Calculated properties

We ran DFT (PBEsol) on tetragonal HfVTa$_4$Si$_4$ (space group P4/m) and found that its electronic DOS in a window of about ±0.4 eV centered on the Fermi energy is 0.534 states/eV per atom and its mixing enthalpy with respect to P4/mbm VTa$_2$Si$_2$ and P4/mbm HfTa$_2$Si$_2$ is 22.43 meV/atom. We ran r²SCAN-L on the (010) surface of orthorhombic Ga$_2$Al$_3$As$_4$Sb (space group Imm2) (slab thickness = 8.2 Å) and found that its E$_{vac}$ − E$_{CBM}$ is 3.99 eV.